| formula | symmetry | method | principal component of the electric field gradient at the scandium site [×10²¹ V/m²] | EFG asymmetry parameter η at the Sc site | Sc quadrupolar coupling magnitude [MHz] | highest nuclear quadrupole resonance frequency of scandium [MHz] | principal component of the electric field gradient at the indium site [×10²¹ V/m²] | EFG asymmetry parameter η at the In site |
|---|---|---|---|---|---|---|---|---|
| ScAu2In | #123 | DFT-r2SCAN | 0.27 | 0.00 | 1.43 | 0.306 | -13.9 | 0.00 |